First-principles data

Crystal  Space group  System  Method  Remark  Result
the aqueous cleavage of the Si-O bond of Si(OH)F2-OSi(OH)3 (a cluster model of SiO2) by HO2⁻ (keeping its O-O bond)  -  3 further explicit waters, etchant at 1 mol/L, an alternative to the lowest path found, associative path  ωB97M-V/SMD//B3LYP-D4  this method missed its lab check  activation free energy at 25 °C (largest rise from the reactants or any earlier minimum) 87.5 kJ mol⁻¹
the gas-phase protolysis Al(C2H5)(CH3O)2 + CH3OH → Al(CH3O)3 + C2H6  -  -  PBE0-D3(BJ)//ωB97X-D3(BJ)  -  ΔH of reaction at 298 K -129.7 kJ mol⁻¹
clean Ir(111) surface  -  surface Ir atom (bonded to 9 Ir, and to N of the adsorbate; 0.1 Å above the adsorbate-free surface's top heavy atom) beside reacted SiH2(NEt2)2 (split into C8H20N2Si (on Ir) and 2 × H (on Ir)), surface coverage 0.63 nm⁻²  r2SCAN ΔSCF on r2SCAN+rVV10 geometries  its lab check passed, but had no case like this; other products may be lower  Ir 4f7/2 binding energy (referenced to the Fermi level, calibrated to one measured line) 60.65 eV; Ir 4f7/2 chemical shift referenced to the substrate's own Ir 4f7/2 line -0.16 eV; initial-state contribution to the Ir 4f7/2 core-level shift relative to the substrate peak -0.25 eV; screening component of the substrate-referenced iridium 4f7/2 binding-energy shift 0.09 eV
zinc-blende BAs  -  erbium on the boron site  r²SCAN  -  net atomic charge of Er from Bader analysis, defect charge state +2 1.56 e; net atomic charge of Er from Bader analysis, defect charge state +1 1.55 e; net atomic charge of Er from Bader analysis, defect charge state 0 1.41 e
α-cristobalite SiO2(101) with 4.9 single silanols per nm²  -  C atom (in a molecule with no bond to the surface; bonded to 3 H and O; one of 3 alike) of intact adsorbed SiPh(OMe)3, coverage 0.61 per nm²  PBEsol ΔSCF on r2SCAN+rVV10 geometries  not checked against measurements  C 1s core-level shift vs. C bonded to 3 H and O in gas-phase SiPh(OMe)3 0.25 eV
bixbyite In2O3  Ia-3  V_{In}-W_{In} complex, charge +1, spin 1/2, on the In site with 6 O at a mean 2.18 Å and the In site with 6 O at a mean 2.19 Å, about C1 symmetry, nucleus: In with 6 O at 2.15 to 2.20 Å, 4.51 Å from the atom with the most spin  DD-PBE0 on HSE06 geometries  this charge is never the stable one  quadrupolar coupling constant CQ of ¹¹⁵In 145 MHz; N↑ − N↓ in the atom's Voronoi cell 0.000 electrons
gaseous Te(CF3)Cl  -  name: chloro(trifluoromethyl)tellurium  binary-encounter-Bethe (BEB) theory on Hartree-Fock orbitals with an ωB97M-V threshold  this method missed its lab check  σ_max (total electron-impact ionization) 11.2 Å²
wurtzite ZnO  -  point defect Os_{Zn}, N↑ − N↓ equivalent to 2 μB at q = +2 and 3 μB at q = +1, higher-lying local minimum at q = +2  r²SCAN  the spin is unsure; this method missed its lab check  double donor level (+2/+1) above Ev 1.25 eV; double donor level (+2/+1) below Ec 0.01 eV
loss of one O atom from adsorbed MoO2Br2 to the Mo(321) surface, leaving MoOBr2* and O*, at a CO precoverage of 7.2 per nm²  -  1.11 nm² of surface per periodic cell  harmonic transition-state theory on rev-vdW-DF2  this method missed its lab check on clean surfaces' barriers; the layer rearranges into a higher form than its reference, and a lower one may exist; may be too fast, as any rise to the separated fragments isn't counted  decadic logarithm of the reactive sticking coefficient at 300 °C in the absence of blocking by the layer 0.0
H-Ge(111) surface with each top Ge atom singly terminated  -  etch step (*Ge)GeH2Cl + HCl(g) → *GeH + GeH2Cl2(g) (HCl breaking the last Ge-Ge back bond), computational cell spanning 1.25 nm² in the surface plane  transition-state theory on RPBE//r2SCAN+rVV10  r2SCAN+rVV10 missed its lab check on barriers  log10 of the forward rate per vacant site (s⁻¹) from the gas at a reactant partial pressure of 1 Torr and 25 °C -28.7; log10 of the forward rate per vacant site (s⁻¹) from the gas at a reactant partial pressure of 1 Torr and 250 °C -15.0; log10 of the forward rate per vacant site (s⁻¹) from the gas at a reactant partial pressure of 1 Torr and 600 °C -7.6
silicon vacancy close to the Si(001)/HfSiO4 interface  -  in Si, 1.8 Å from interface 1 (upper Si(001) face in contact with HfSiO4), site coordinated by 4 Si  TASK  one site in one model; one charge is only metastable; a nearby site is lower; a lower state of another sort isn't counted; the defect moves or rebonds away from this site; the same calculation in HSE06 missed its lab check  (+2/+1) charge transition level above the Si VBM -0.21 eV
amorphous GaZnO_x (Ga/Zn = 1/1)  -  O atom (bonded to 2 Ga and 1 Zn at 1.83 to 1.94 Å), non-defective cell, melt-quench realization 4  r2SCAN with semicore states  such values missed their lab check; a learned potential made the glass  ¹⁷O quadrupolar coupling constant C_Q 4.96 MHz
amorphous InZnO_x (In/Zn = 1/5)  -  Zn atom (bonded to 4 O; 3.25 Å from the defect) at an O vacancy holding one H (charge -1; as H on metal; the missing O was bonded to 1 In and 3 Zn; nearest metals Zn at 1.8 Å, Zn at 2.0 Å, Zn at 2.2 Å, In at 2.7 Å and Zn at 3.0 Å)  r²SCAN  such values missed their lab check; a learned potential made the glass; it may ionize in a larger cell; metals trap two of the electrons, and in HSE06 such forms are almost never as stable as charge +1; includes a lasting rearrangement of the glass  nuclear quadrupole coupling constant C_Q of ⁶⁷Zn 15.4 MHz; asymmetry parameter of the nuclear quadrupole interaction 0.53
amorphous indium gallium zinc oxide with an atomic ratio of In:Ga:Zn = 3:1:1  -  Ga atom (neighbours O at 1.81, 1.83, 1.86 and 1.88 Å; nearest metal Zn at 3.01 Å), non-defective cell, melt-quench realization 8  HSE06 ΔSCF on r2SCAN geometries  not checked against measurements; a learned potential made the glass  Ga 2p XPS binding energy shift vs. the mean over Ga atoms in the defect-free film -0.36 eV
single C atom on free-standing 1H-WSe2 (monolayer), two Se vacancies, one per face, at the shortest possible distance  -  where the atom lands  HSE06-D3(BJ) on r2SCAN+rVV10 geometries  -  theoretical Eg at Γ (79-atom periodic sheet) 1.64 eV
pristine 4H-SiC(11-20) slab after HCl adsorption at 14.9 per nm²  -  simulation cell with a 1.07 nm² cross-section parallel to the surface  r2SCAN+rVV10  a rebuilt layer, which a real surface needn't reach; this method missed its lab check on level shifts  shift of the vacuum level from the unmodified surface, relative to the potential deep in the slab 0.87 eV